When the etch step (*O)3SiF + HF(g) + H2O(g) → (*O)2SiF2 + *OH + H2O(g) (HF breaking the Si-O back bond, with H2O as the proton's relay) on a-SiO₂ slab carrying 1.4 free OH per nm² of surface (Si center, neighbors before reaction F (1.58 Å), O (1.62 Å), O (1.64 Å) and O (1.66 Å), scission of the 1.66 Å bond, 1.45 nm² cell) is calculated with HSE06-D3(BJ)//r2SCAN+rVV10 with a ωB97M-V cluster correction (remark: r2SCAN+rVV10 missed its lab check on barriers; one patch of a glass that a learned potential made; one site of one small amorphous model; the surface is metastable, as it has a lower form), the transition-state energy relative to the separated reactants is -0.57 eV and the backward activation energy E_a,b (adsorbed products as reference) is 1.79 eV.